First-principles data

crystal, symmetry, method, real permittivity ε′ at 633 nm, absorptive part ε2 of the complex permittivity for 633 nm light
Cu₁₆Mg₆Si₇, Fm-3m, r2SCAN meta-GGA, 4.8, 29